DFT results

| formula | symmetry | system | functional | lowest ω_opt(Γ) (< 0 if imaginary) [cm⁻¹] |
|---|---|---|---|---|
| tetragonal Sn3Si7 | #119 | - | PBEsol | 29.59 |
| rhombohedral NiCdC2O6 | #148 | -1% biaxial strain parallel to (0001) | r2SCAN | 137.2 |
| tetragonal Sn3PtBa | #107 | - | HSE06 | 64.50 |
| RbCl2F | P4/mmm | +1% uniaxial strain along [100], other dimensions held | PET-MAD-S 1.6 (machine-learned potential) | 65.05 |